CrIr3 [#221], uniaxial strain ∥ [111]: +3%, transverse dimensions constant by optB86b-vdW → density of states within about 0.2 eV of the Fermi energy 0.771 states/eV per atom, Fermi velocity averaged over the Fermi surface 5.324 10⁵ m/s, spin polarization near the Fermi level 41.84 %, maximum site-projected spin moment 1.756 Bohr magnetons, E_strained − E_unstrained 24.51 meV per atom, longitudinal stress in uniaxial tension (+) or compression (−) 18.37 GPa